Calculated properties

rhombohedral Ag₂SeP in R3̄m by PBE+D3 → volume 19 Å³/atom